DFT results

PbHg10TcSe4S8 (P1) was studied in HSE06, where its computed band gap equals 0.48 eV.

Hg2HfSe2 (P-3m1) was studied in r²SCAN+rVV10, where its modulus of elasticity in shear equals 17 GPa and its Young's modulus E equals 41 GPa.

Within r2SCAN, RaCuAl4Si2 (R-3m) is found to have an enthalpy of formation of -0.23 eV per atom.

CsLiO (Cmce) was studied in optB86b-vdW, where its cell volume per atom equals 19.6 Å3/atom.